Calculated properties

HSE06 on r2SCAN geometries run on amorphous In-Ga-Zn oxide (In:Ga:Zn = 2:2:1), O atom (bonded to 1 Ga and 3 Zn; 2.32 Å from the defect) at interstitial H (charge -1; as a hydroxyl; nearest metals Zn at 2.2 Å, In at 2.5 Å, In at 2.6 Å, Ga at 2.7 Å and Zn at 2.7 Å) (remark: such values missed their lab check; a learned potential made the glass; metals trap two of the electrons, and in HSE06 such forms are almost never as stable as charge +1; includes a lasting rearrangement of the glass) finished: ¹⁷O quadrupolar coupling constant C_Q = -2.08 MHz
ωB97M-V/SMD//B3LYP-D4 with 12 explicit outer waters run on NH3 binding to [Ru(NH3)(H2O)5]²⁺ in water (giving [Ru(NH3)2(H2O)4]²⁺ + H2O) (remark: this method missed its lab check; the method's mean absolute error on like measurements is 1.8 log units) finished: common logarithm of the equilibrium binding constant at 25 °C = 8.6, standard reaction free energy ΔG° at 25 °C = -49.0 kJ/mol
BEEF-vdW on rev-vdW-DF2 geometries run on pristine (001) facet of monoclinic-phase WO3, ordered monolayer of the phosphonic acid C8H19O3P (R-PO(OH)2 → RPO3H* + H*, R = octyl, H* on a surface anion), molecular coverage 1.84 nm⁻², 1 per periodic cell (remark: this kind of calculation missed its lab check; such changes were mostly too negative; protons moved, so the layer isn't quite the equation's product) finished: work function change upon coating (vacuum level shift, no band bending) = -1.26 eV
PBEsol on HSE06 geometries run on diamond cubic Si (Fd-3m), Pt on Si's site, charge -1, spin 1/2, about C1 symmetry, nucleus: Si with 4 Si at 2.35 to 2.36 Å, 3.73 Å from the atom with the most spin (remark: not the lowest state that a search found; the ground state is unsure) finished: spin-up minus spin-down electron count in the atom's Voronoi cell = 0.027 electrons
RPBE ΔSCF on r2SCAN+rVV10 geometries run on clean NiSi(010) (Pnma setting, b the shortest axis), surface Si atom (bonded to 4 Ni and Si, and to C of the adsorbate; level with the adsorbate-free surface's top heavy atom) beside intact adsorbed CF3COOH, θ = 0.89 nm⁻² (remark: its lab check passed, but had no case like this; the thin slab distorts; the surface is metastable, as it has a lower form; at best metastable, as a reacted form is lower) finished: Si 2p3/2 BE (vs. E_F, one-point calibration to experiment) = 99.40 eV, Si 2p3/2 binding energy shift relative to the substrate peak = -0.28 eV
LAK on r2SCAN geometries run on a-InGaZnO4 obtained at a quenching rate of 270 K ps⁻¹, In atom (bonded to 5 O at 2.02 to 2.31 Å), quenched structure 5, no defects (remark: such values missed their lab check, which had only other elements; a learned potential made the glass) finished: ¹¹⁵In quadrupolar coupling constant C_Q = 277 MHz
transition-state theory on HSE06-D3(BJ)//r2SCAN+rVV10 run on amorphous HfO2 with 6.7 OH per nm², H2O adsorbed on a full inhibitor layer of acetylacetone (enol) (bound by Hacac + OH* → C5H7O2* + H2O; 3.3 per nm²), 1.19 nm² cell, gas at 10 Pa (remark: r2SCAN+rVV10 missed its lab check on layers' densities and losses; one patch of a glass that a learned potential made) finished: log10(equilibrium coverage) of the molecularly adsorbed species at 250 °C, as a fraction of sites and with reactions neglected = -4.8
r2SCAN+rVV10 run on freestanding (101)-oriented Hf0.5Zr0.5O2 thin film 3 cation layers thick, cut from the ferroelectric orthorhombic Pca2_1 phase, bulk P ∥ c, alternating Hf/Zr planes, unpassivated, faces labeled by P as cut (remark: not checked against measurements; the film left that phase as it relaxed, and what it became depends on the search) finished: mean nearest-neighbor cation–anion distance in cation layer 1 from the polarization's positive face = 2.054 Å, mean nearest-neighbor cation–anion distance in cation layer 2 from the polarization's positive face = 2.090 Å, mean nearest-neighbor cation–anion distance in cation layer 3 from the polarization's positive face = 2.058 Å
r2SCAN+rVV10//rev-vdW-DF2 run on Br(ads) on Mo(111) (remark: the same calculation in rev-vdW-DF2 missed its lab check on binding energies) finished: ΔG of adsorption at 200 °C and a pressure of 10 Pa, harmonic adsorbate model = -3.34 eV, ΔG of adsorption at 300 °C and a pressure of 10 Pa, harmonic adsorbate model = -3.14 eV, ΔG of adsorption at 400 °C and a pressure of 10 Pa, harmonic adsorbate model = -2.94 eV
transition-state theory on optB88-vdW//r2SCAN+rVV10 run on β-Si3N4(0001) with 6.0 OH/nm² and 6.0 NH/nm², reaction Hacac → acac* + H* (by O-H scission, opening one of the surface's Si-N bonds; Hacac = acetylacetone (enol)), surface cell area 1.50 nm², p = 10 Pa (remark: r2SCAN+rVV10 missed its lab check on sticking probabilities; the slab has a lower form; with estimated vibrations) finished: decadic logarithm of the rate coefficient in s⁻¹ for reaction out of the adsorbed state at 250 °C = -7.1
LAK + Boltzmann transport with a constant mean free path run on AgBiO3 (R-3), r2SCAN structure (remark: not checked against measurements; its Fermi surface is small, so slight doping could change this greatly) finished: [ρ(B) − ρ(0)]/ρ(0) (orbital, B ⊥ J, mean of three axes, Bλ = 100 T nm) = 0.99 %, [ρ(B) − ρ(0)]/ρ(0) (orbital, B ⊥ J, mean of three axes, Bλ = 1000 T nm) = 48 %, longitudinal orbital magnetoresistance Δρ/ρ at Bℓ = 100 T nm, averaged over three axes = 0.35 %, longitudinal orbital magnetoresistance Δρ/ρ at Bℓ = 1000 T nm, averaged over three axes = 9.8 %
r²SCAN run on heavily Ge-doped 4H-SiC (P6_3mc) with 2.78% substitution on the C sublattice (1.3×10²¹ cm⁻³), periodically repeated neutral dopants, k site coordinated by 4 Si, r2SCAN lattice constants of the pristine host, site symmetry 3m, no SOC (remark: not checked against measurements; another form is close in energy, and other methods may prefer it) finished: doping-induced conduction band edge shift (aligned at the host cores) = 0.017 eV, spectral weight retained by the conduction band edge = 97 %, atom-projected weight of Ge at the conduction band edge E_C = 1.7 %
rev-vdW-DF2 run on supported Pt_3 cluster on bare GaAs(110), lowest-energy isomer located, incl. any surface reaction (remark: the same calculation in r2SCAN+rVV10 missed its lab check; it reacts with the surface, and a lower structure may well be missing; the program warned about an electronic state) finished: per-atom atomisation energy of the adsorbed cluster into gas-phase atoms, leaving the clean slab = 5.63 eV
r2SCAN-D4//ωB97X-D3(BJ) run on post-reaction complex of the ligand exchange Pt(CH2CHCH2)2 + SiH2Cl2 → Pt(CH2CHCH2)Cl + SiH2ClCH2CHCH2 in the gas phase, multiplicity = 1 (remark: not checked against measurements) finished: 298 K enthalpy referenced to the isolated reactants = -39.4 kJ/mol
r2SCAN+rVV10//rev-vdW-DF2 run on CH3* dissociation to CH2* + H* over the hexagonal MoSi2(10-11) surface with Si termination (remark: not checked against measurements) finished: energy change of the surface reaction, each species adsorbed on its own = -0.11 eV
RPBE//r2SCAN+rVV10 run on Ir(111) clean surface, reaction AlMe2(OiPr) → AlMe(OiPr)* + Me* (dissociative adsorption), cell cross-section 1.02 nm² parallel to the surface (remark: r2SCAN+rVV10 missed its lab check on barriers) finished: surface reaction barrier from the adsorbed reactant, E_act = 0.08 eV, E_TS relative to separated reactants = -0.55 eV, E_a,rev = -0.02 eV